trigonal Ti₃WAl₂ (space group P-3m1, no. 164)
functional: r2SCAN meta-GGA
net spin moment: 0.00 μB per atom

BaSr2GeO5 (space group I4/mcm), (101) surface, another cut
functional: r2SCAN meta-GGA
remark: may be polar
surface energy σ: 1.24 J m⁻²